First-principles data

Within mBEEF, Fe5CoPt4 in Cmmm is found to have a magnetic moment of 1.83 μB/atom.

ZrV₂Se₄Te₂ in P3m1 ((101̄0)-layered antiferromagnetic order) was studied in HSE, where its magnetic moment equals 0.00 μB/atom.

Within GGA-PBEsol, Hf₂Ti₂Cr₃N₇ in R3m (pressurized to 6 GPa) is found to have a magnetic moment of 0.42 μB/atom.

RuCo₇ in P6̄m2 was studied in r2SCAN+rVV10, where its magnetic moment equals 1.67 μB/atom.

AgFeClBr₃ in P1 was studied in GGA-PBEsol, where its magnetic moment equals 0.00 μB/atom.

Within WC, MnRu₂Li in Fm3̄m (remark: not the ground state) is found to have a magnetic moment of 0.13 μB/atom.

Within r²SCAN, PdNi₇ in P6̄m2 is found to have a magnetic moment of 0.69 μB/atom.

Ta5VRhSb in Pmm2 was studied in HSE, where its magnetic moment equals 0.24 μB/atom.

Sc₆Ru₄FeCo in P4/mmm (uniaxial strain ε = +3% along [100]) was studied in HSE, where its magnetic moment equals 0.27 μB/atom.

Within r²SCAN, MnIrCoSn in F4̄3m (uniaxial strain ε = -2% along [110]) is found to have a magnetic moment of 1.27 μB/atom.

Rb2MoWCl12 in R-3m (+4.5% biaxial strain in the (0001) plane) was studied in MGGAC, where its magnetic moment equals 0.13 μB/atom.

Within HSE, Hf₂FeIr₃ in Cmmm (uniaxial strain ε = -0.75% along [001]) is found to have a magnetic moment of 0.52 μB/atom.